orthorhombic Hf0.5Zr0.5O2(100) on amorphous SiO2, Hf atom (bonded to 6 O at 1.92 to 2.62 Å; 2.4 Å from the defect's centre; 1.3 Å into the orthorhombic Hf0.5Zr0.5O2 from the interface) at an O vacancy (charge -2; 3.0 Å into the orthorhombic Hf0.5Zr0.5O2 from the interface) in a stack
functional: PBEsol ΔSCF on HSE06 geometries
remark: atoms' shifts narrowly missed their lab check; one small model of the interface; the alloy is an ordered stand-in; the frozen core made Hf's shifts 21% too large in test molecules
Hf 4f core-level shift vs. the average line in pristine orthorhombic Hf0.5Zr0.5O2: -1.35 eV
initial-state contribution to the Hf 4f core-level shift, referenced to the mean line in defect-free orthorhombic Hf0.5Zr0.5O2: -1.11 eV
total minus initial-state Hf 4f binding-energy shift, both referenced to the average inside orthorhombic Hf0.5Zr0.5O2 without the defect: -0.24 eV

monoclinic HfO2(001)/amorphous SiO2 stack, Hf atom (bonded to 5 O at 1.92 to 2.18 Å; 3.6 Å from the defect's centre; 1.2 Å into the monoclinic HfO2 from the interface) at an O vacancy (charge +2; 3.4 Å into the monoclinic HfO2 from the interface) in a stack
functional: PBEsol ΔSCF on HSE06 geometries
remark: atoms' shifts narrowly missed their lab check; one small model of the interface; atoms move off their sites; the defect has rebonded away from its first site; the frozen core made Hf's shifts 21% too large in test molecules
Hf 4f XPS chemical shift from the mean line inside the monoclinic HfO2 layer of the defect-free stack: 1.03 eV
Hf 4f initial-state BE shift relative to the average for atoms inside pristine monoclinic HfO2: 0.89 eV
Hf 4f core-level shift due to final-state effects, taking as reference the mean line inside the defect-free monoclinic HfO2 layer: 0.14 eV

amorphous InGaZn4O7 with an amorphous HfO2 overlayer, Hf atom (bonded to 6 O at 1.96 to 2.26 Å; 3.0 Å from the defect's centre; 3.0 Å into the amorphous HfO2 from the interface) at an O vacancy with added 2 H (charge +4; 1.8 Å into the amorphous HfO2 from the interface) in a stack
functional: r2SCAN ΔSCF on HSE06 geometries
remark: atoms' shifts narrowly missed their lab check; one small model of the interface; includes a wider rearrangement of the stack; the passivant doesn't stay bonded at the defect; the frozen core made Hf's shifts 21% too large in test molecules
core-level shift (CLS) of Hf 4f from its mean binding energy inside the pristine (defect-free) amorphous HfO2: 0.74 eV

HfO2/SiO2 on Si(110), Hf atom (bonded to 1 H at 1.84 Å and 5 O at 1.92 to 2.30 Å; bonded to the added H; 2.0 Å into the amorphous HfO2 from the SiO2/HfO2 interface nearest the channel's lower face) at interstitial H (charge -1; 0.3 Å into the amorphous HfO2 from the SiO2/HfO2 interface nearest the channel's lower face) in a stack
functional: r2SCAN ΔSCF on HSE06 geometries
remark: atoms' shifts narrowly missed their lab check; one small model of the interface; without the defect, a final state kept from drawing electrons into an empty level; a final state kept from drawing electrons into an empty level; the frozen core made Hf's shifts 21% too large in test molecules
defect-induced shift in the Hf 4f binding energy of the same atom: -0.98 eV

a-HfO2-coated WS2 monolayer, Hf atom (bonded to 5 O at 1.90 to 2.12 Å; 2.2 Å from the defect's centre; 5.2 Å into the amorphous HfO2 from the interface) at an O vacancy (charge +2; 3.2 Å into the amorphous HfO2 from the interface) in a stack
functional: HSE06 ΔSCF on HSE06+D3(BJ) geometries
remark: atoms' shifts narrowly missed their lab check; one small model of the interface; the frozen core made Hf's shifts 21% too large in test molecules
core-level shift (CLS) of Hf 4f from its mean binding energy inside the pristine (defect-free) amorphous HfO2: 0.74 eV

monoclinic ZrO2 (P21/c), F on O's site next to Hf on Zr's site, charge +1, on the O site with 3 Zr at 2.05 to 2.16 Å, atom: Hf with 6 O at 2.04 to 2.22 Å and 1 F at 2.15 Å, part of the defect
functional: r2SCAN ΔSCF
remark: such values missed their lab check, which had only other elements; the frozen core may make Hf's shifts 10 to 20% too large
Hf 4f XPS chemical shift vs. Hf on the Zr site (q = 0): 0.39 eV
initial-state contribution to the Hf 4f core-level shift relative to substitutional Hf on the Zr site in charge state 0: 0.35 eV
core-hole screening contribution to the Hf 4f binding-energy shift with respect to substitutional Hf_Zr with charge 0: 0.04 eV

monoclinic hafnium(IV) oxide, strontium replacing hafnium next to an oxygen monovacancy, charge -2, on the O site with 3 Hf at 2.04 to 2.14 Å, atom: Hf with 6 O at 2.07 to 2.38 Å, 2.0 Å from the defect
functional: r2SCAN ΔSCF
remark: such values missed their lab check, which had only other elements; the frozen core may make Hf's shifts 10 to 20% too large
Hf 4f XPS chemical shift relative to the defect-free host: -1.10 eV
Hf 4f initial-state CLS vs. defect-free bulk: -0.62 eV
final-state relaxation contribution to the Hf 4f BE shift from the perfect-lattice value: -0.48 eV

a-HfO2-coated WSe2 monolayer, Hf atom (bonded to 7 O at 1.78 to 2.57 Å; 1.8 Å from the defect's centre; 2.4 Å into the amorphous HfO2 from the interface) at an O dangling bond (backed by one Hf) (charge -1; 1.0 Å into the amorphous HfO2 from the interface) in a stack
functional: PBEsol ΔSCF on HSE06+D3(BJ) geometries
remark: atoms' shifts narrowly missed their lab check; one small model of the interface; the frozen core made Hf's shifts 21% too large in test molecules
core-level shift (CLS) of Hf 4f from its mean binding energy inside the pristine (defect-free) amorphous HfO2: -1.37 eV
initial-state contribution to the Hf 4f core-level shift relative to the mean line position inside defect-free amorphous HfO2: -1.42 eV
Hf 4f final-state shift, referenced to the mean peak position in the interior of the pristine amorphous HfO2: 0.05 eV